First-principles data

AgBaLiSiO4 (I-4, #82) / r²SCAN / volume: 13.3 Å³/atom
Li2ZnMo2O8 (P1) / r2SCAN+U / formation energy: -2.04 eV/atom
MgIn2P4S12 (P2, #3) / r2SCAN+rVV10 / bulk modulus: 29 GPa
SrPb2NdAlTi3O12 (C2/c) / r²SCAN / volume: 11.7 Å³/atom
Cu3Au2 (I4/mmm), (105) surface, slab: large / RPBE / adsorption energy of H by RPBE: -0.12 eV / adsorption energy of Cl by RPBE: -0.88 eV / adsorption energy of H less that of Cl by RPBE: 0.76 eV
PbPd5RhMg5 (116) surface (I-4m2, #119) / r²SCAN / adsorption energy of whole H2S in r2SCAN: -0.88 eV
HfCoGa (P-62m), (11-21) surface / r²SCAN (remark: on the HfCo side of (11−21), next to Co and Hf) / barrier to splitting adsorbed N2 in r2SCAN: 1.11 eV / transition-state energy for splitting N2 in r2SCAN: -0.37 eV
SrBa3Li4As4 (P-3m1, #164) / r²SCAN / density: 4.33 g/cm³ / energy above competing phases: 0 meV/atom / cohesive energy: 3.33 eV/atom